First-principles data

## SnS, doped with 10^19.85 cm⁻³ Na, grown at 450 °C with anion share 1
Our DFT code (r²SCAN) results
remark: in holes, at the solubility limit
log10 doping limit (cm⁻³): 20.40

## GaP:Be (28% GaAs, [Be] = 10^17 cm⁻³, growth temperature 900 °C, anion share 0)
Our DFT code (r²SCAN) results
remark: in holes, at the solubility limit
log10 doping limit (cm⁻³): 19.55

## GaSb, doped with 10^20.36 cm⁻³ Zn, grown at 700 °C with anion share 0.8
HSE (33% exact exchange) defect energies in mass action results
remark: in holes, at the solubility limit
log10 doping limit (cm⁻³): 20.53

## CuScO2 containing 10^19.85 Mg atoms/cm³, grown at 1100 °C, anion richness 0.7 (0 = anion-poor, 1 = anion-rich) and copper share 1
VASP (PBEsol with hybrid band edges) results
remark: in holes, at the solubility limit
log10 doping limit (cm⁻³): 18.96

## silicon-doped AlGaN alloy (80% Al, doping level 10^19.5 cm^-3, growth conditions T = 900 °C and Δμ(N) = −0.75 eV)
HSE (32% exact exchange) defect energies with charge neutrality results
remark: the most electrons that any dose of the donor gives
log10 doping limit (cm⁻³): 15.75

## Ga-doped GeSi (30% Si, [Ga] = 10^19.5 cm⁻³) grown at 900 °C
HSE (25% exact exchange in Si, 33% in Ge) defect energies with mass action results
remark: in holes, at the solubility limit
log10 doping limit (cm⁻³): 20.51

## SnSe:Na ([Na] = 10^19 cm⁻³, growth temperature 700 °C, anion share 1)
VASP (PBEsol with hybrid band edges) results
remark: in holes, at the solubility limit
log10 doping limit (cm⁻³): 20.44

## ZnTe:As ([As] = 10^17.4 cm⁻³, growth temperature 1000 °C, anion share 0.65)
VASP (PBEsol with hybrid band edges) results
remark: in holes, at the solubility limit
log10 doping limit (cm⁻³): 18.99